crystal  symmetry  system  functional  result
NiPt2Co  No. 8  -1.5% uniaxial strain along [100], other dimensions held  PBEsol  magnetic moment 0.80 Bohr magnetons per atom
Ti2LaNaO6  No. 123  +2.4% uniaxial strain along [010], other dimensions held  PBEsol  mean distance to the closest neighbouring atom 2.056 angstrom; minimum first-shell coordination distance d_min of La 2.622 angstrom; distance from La to its farthest first-shell neighbor 2.815 angstrom